Task: estimate the r²SCAN+rVV10 result for a single S adatom on clean TiC(100) (remark: this method missed its lab check on barriers).
Answer: hopping diffusion barrier in the easiest direction 0.822 eV

Q: What does HSE06//r²SCAN+rVV10 give for a single Na adatom on Si(111), with one Cl on each top Si atom (remark: the same calculation in r2SCAN+rVV10 missed its lab check on barriers; the program warned about an electronic state; may depend on the cell and k-mesh)?
A: The hopping diffusion barrier in the easiest direction is 0.161 eV.

Q: What does r²SCAN+rVV10 give for a single manganese atom on the (10-10) face of ruthenium (remark: this method missed its lab check on barriers; the slab's magnetism may be an artefact)?
A: The hopping diffusion barrier in the easiest direction is 0.142 eV and the hopping diffusion barrier in the second easiest direction is 0.966 eV.

Task: estimate the r²SCAN+rVV10 result for a single adsorbed copper atom on (111)-oriented nickel strained 1.5% in biaxial tension (remark: not checked against measurements).
Answer: hopping diffusion barrier in the easiest direction 0.093 eV

Task: estimate the PBEsol result for a single Mg adatom on bare InP(110) (remark: the same calculation in r2SCAN+rVV10 missed its lab check on barriers; the adatom is metastable, as it's lower once it enters or rearranges the surface).
Answer: hopping diffusion barrier in the easiest direction 0.711 eV and hopping diffusion barrier in the second easiest direction 1.166 eV

Q: What does HSE06//r²SCAN+rVV10 give for a single Mn adatom on bare wurtzite ZnO(10-10) (remark: the same calculation in r2SCAN+rVV10 missed its lab check on barriers; the adatom is metastable, as it's lower once it enters or rearranges the surface)?
A: The hopping diffusion barrier in the easiest direction is 0.078 eV and the hopping diffusion barrier in the second easiest direction is 1.351 eV.

Task: estimate the PBEsol result for atomic S on a single PtSe₂ sheet (1T polytype, isolated adatom) (remark: the same calculation in r2SCAN+rVV10 missed its lab check on barriers).
Answer: hopping diffusion barrier in the easiest direction 0.689 eV

Q: What does PBEsol give for an adsorbed Ti monomer on compressively strained Cu(100) (3%, biaxial) (remark: not checked against measurements)?
A: The hopping diffusion barrier in the easiest direction is 0.498 eV.

Task: estimate the PBEsol result for an adsorbed Mn monomer on compressively strained Au(111) (1.5%, biaxial) (remark: not checked against measurements).
Answer: hopping diffusion barrier in the easiest direction 0.082 eV and barrier for exchange with a surface atom 0.769 eV

Task: estimate the rev-vdW-DF2 result for a single Bi adatom on θ-TaN(0001) carrying a complete NH layer on the next N sites (remark: the same calculation in r2SCAN+rVV10 missed its lab check on barriers; it may desorb before it hops; it has partly or wholly broken a bond of the surface; an idealized termination).
Answer: hopping diffusion barrier in the easiest direction 1.204 eV

Q: What does r²SCAN+rVV10 give for a single Ta adatom on monolayer h-BN under 1.5% of biaxial tension (remark: this method missed its lab check on barriers; the search for paths was incomplete; a saddle lies slightly off the traced path; the program warned about an electronic state; assumes that the spin changes freely along the path; functionals disagree on its spin)?
A: The hopping diffusion barrier in the easiest direction is 0.180 eV.

Task: estimate the RPBE result for a single tantalum atom on the (110) face of niobium (remark: the same calculation in r2SCAN+rVV10 missed its lab check on barriers).
Answer: hopping diffusion barrier in the easiest direction 0.378 eV

Task: estimate the r²SCAN+rVV10 result for a single palladium atom on the (111) face of iridium (remark: this method missed its lab check on barriers).
Answer: hopping diffusion barrier in the easiest direction 0.195 eV

Q: What does r²SCAN+rVV10 give for a single boron atom on the (111) face of palladium (remark: this method missed its lab check on barriers; the slab's magnetism may be an artefact)?
A: The hopping diffusion barrier in the easiest direction is 0.394 eV.

Q: What does PBEsol give for a single S adatom on clean AlN(10-10) (remark: the same calculation in r2SCAN+rVV10 missed its lab check on barriers; assumes that the spin changes freely along the path)?
A: The hopping diffusion barrier in the easiest direction is 1.558 eV and the hopping diffusion barrier in the second easiest direction is 1.874 eV.

Task: estimate the RPBE result for an isolated W adatom on Ta(110) with 25% Zn in the top layer (remark: not checked against measurements; the added element's arrangement is assumed).
Answer: hopping diffusion barrier in the easiest direction 1.301 eV and barrier for exchange with a surface atom 0.837 eV

Q: What does HSE06//r²SCAN+rVV10 give for Na/m-ZrO₂(-111) (single adatom, clean surface) (remark: the same calculation in r2SCAN+rVV10 missed its lab check on barriers)?
A: The hopping diffusion barrier in the easiest direction is 0.410 eV and the hopping diffusion barrier in the second easiest direction is 0.498 eV.

Q: What does PBEsol give for a single F adatom on monolayer 1T-HfS2 (remark: the same calculation in r2SCAN+rVV10 missed its lab check on barriers)?
A: The hopping diffusion barrier in the easiest direction is 0.805 eV.

Task: estimate the r²SCAN+rVV10 result for an adsorbed Pt monomer on compressively strained Mo(110) (1.5%, biaxial) (remark: not checked against measurements).
Answer: hopping diffusion barrier in the easiest direction 0.594 eV

Task: estimate the PBEsol result for a single Co adatom on monolayer WS2 under 1.5% of biaxial tension (remark: the same calculation in r2SCAN+rVV10 missed its lab check on barriers).
Answer: hopping diffusion barrier in the easiest direction 0.936 eV

Q: What does r²SCAN+rVV10 give for a single Zn_ad on clean W₂N(001) (β-Mo₂N type, tetragonal) (remark: this method missed its lab check on barriers; the slab's magnetism may be an artefact; the surface is metastable, as it has a lower form)?
A: The hopping diffusion barrier in the easiest direction is 0.828 eV and the hopping diffusion barrier in the second easiest direction is 0.828 eV.

Task: estimate the r²SCAN+rVV10 result for a single S adatom on clean RuAl(110) (remark: this method missed its lab check on barriers; the program warned about an electronic state; the slab's magnetism may be an artefact).
Answer: hopping diffusion barrier in the easiest direction 0.729 eV

Q: What does r²SCAN+rVV10 give for a single palladium atom on the (100) face of tungsten (remark: this method missed its lab check on barriers; the slab's magnetism may be an artefact)?
A: The hopping diffusion barrier in the easiest direction is 0.713 eV and the hopping diffusion barrier in the second easiest direction is 0.830 eV.

Q: What does HSE06//r²SCAN+rVV10 give for a single Ti adatom on bare MgO(100) (remark: the same calculation in r2SCAN+rVV10 missed its lab check on barriers)?
A: The hopping diffusion barrier in the easiest direction is 0.646 eV.